Calculated properties

Task: estimate the r²SCAN+rVV10 result for a film of cobalt(II) fluoride (100) (P4_2/mnm) on dicalcium germanide (001) (Pnma).
Answer: ideal work of separation (W_sep) 2.00 J m-2, shortest interatomic distance across the interface 2.13 Å and interface dipole Δ 2.59 eV

Task: estimate the r²SCAN+rVV10 result for the dititanium nitride (110) (anti-rutile type)/potassium(110) interface.
Answer: separation work 0.98 J m-2, work of adhesion (limited to the metal's work of cohesion) 0.26 J m-2, Young–Dupré contact angle 0 degrees and interfacial distance 2.30 Å

Q: What does r²SCAN+rVV10 give for I-4 Ni3P(110) on P-3m1 Sb2Te(0001)?
A: The ideal work of separation (W_sep) is 1.19 J m-2, the shortest interatomic distance across the interface is 2.48 Å and the ΔΦ (Ni3P relative to Sb2Te) is 0.54 eV.

Task: estimate the r²SCAN+rVV10 result for a film of TiAlN2(001) (P4/mmm) [rock salt (100)] on HgCdTe2(001) (P-4m2) [zincblende (100)] (remark: this method failed a lab check: work of separation).
Answer: ideal work of separation (W_sep) 1.10 J m-2

Q: What does r²SCAN+rVV10 give for a film of vanadium diboride (10-11) (P6/mmm) on lithium arsenide (10-10) (P6_3/mmc) (remark: this method failed a lab check: work of separation)?
A: The ideal work of separation (W_sep) is 1.20 J m-2.

Q: What does r²SCAN+rVV10 give for Cmcm TaB(010) on F-43m CdS(110) (remark: this method failed a lab check: work of separation)?
A: The ideal work of separation (W_sep) is 2.43 J m-2.

Q: What does r²SCAN+rVV10 give for a film of TaNi2(110) (I4/mmm) on scandium fluoride (110) (Pm-3m) (remark: this method failed a lab check: work of separation)?
A: The ideal work of separation (W_sep) is 1.30 J m-2.

Q: What does r²SCAN+rVV10 give for I-42d AgGaSe2(101) on P42/nmc HgI2(001)?
A: The ideal work of separation (W_sep) is 0.19 J m-2, the shortest interatomic distance across the interface is 3.22 Å and the interface dipole Δ is 0.22 eV.

Q: What does r²SCAN+rVV10 give for a film of SrNb4O6(001) (P4/mmm) on BaHfN2(001) (P4/nmm) (remark: this method failed a lab check: work of separation)?
A: The ideal work of separation (W_sep) is 2.85 J m-2.

Q: What does r²SCAN+rVV10 give for the magnesium diboride (10−11) (aluminium diboride type)/aluminum(001) interface?
A: The separation work is 2.40 J m-2, the work of adhesion (limited to the metal's work of cohesion) is 2.39 J m-2, the Young–Dupré contact angle is 0 degrees and the interfacial distance is 1.64 Å.

Task: estimate the r²SCAN+rVV10 result for a film of aluminum(110) (Fm-3m) on lead sesquioxide (100) (P2_1/c) (remark: this method failed a lab check: work of separation).
Answer: ideal work of separation (W_sep) 2.19 J m-2

Task: estimate the r²SCAN+rVV10 result for a film of thorium oxytelluride (001) (P4/nmm) on Ga2AsP(100) (P-4m2) [zincblende (110)].
Answer: ideal work of separation (W_sep) 0.23 J m-2, shortest interatomic distance across the interface 3.56 Å and interface dipole Δ -0.09 eV

Task: estimate the r²SCAN+rVV10 result for a film of calcium pyrotantalate (110) (Fd-3m) on gallium phosphide (110) (F-43m).
Answer: ideal work of separation (W_sep) 0.86 J m-2, shortest interatomic distance across the interface 1.96 Å and interface dipole Δ -0.88 eV

Task: estimate the r²SCAN+rVV10 result for the barium oxide (110) (rock salt type)/tantalum(110) interface (remark: this method failed a lab check: a work of adhesion's change between two substrates).
Answer: separation work 1.90 J m-2, work of adhesion (limited to the metal's work of cohesion) 1.90 J m-2 and Young–Dupré contact angle 110 degrees

Task: estimate the r²SCAN+rVV10 result for a film of strontium telluride (100) (Fm-3m) on molybdenum diselenide (0001) (P6_3/mmc).
Answer: ideal work of separation (W_sep) 0.33 J m-2, shortest interatomic distance across the interface 3.52 Å and interface dipole Δ -0.20 eV

Task: estimate the r²SCAN+rVV10 result for Cu(001) on LaAlO3(10−10) (rhombohedral perovskite structure) (remark: this method failed a lab check: a work of adhesion's change between two substrates).
Answer: separation work 1.00 J m-2, work of adhesion (limited to the metal's work of cohesion) 1.00 J m-2 and Young–Dupré contact angle 120 degrees